the decomposition of surface-bound CH$_3$C(CH)CH$_2$ to surface-bound CH$_3$C(CH)CH and hydrogen adatom on Mo(321) was studied in rev-vdW-DF2 (remark: this method missed its lab check), where its activation barrier from the adsorbed reactant equals 0.43 eV.
the reaction CH3C(CH3)CHC(CH3)CH3* → Hdmpd* + H* on Ru(0001) (Hdmpd: 2,4-dimethyl-1,3-pentadiene) was studied in rev-vdW-DF2 (remark: this method missed its lab check), where its activation barrier from the adsorbed reactant equals 0.40 eV.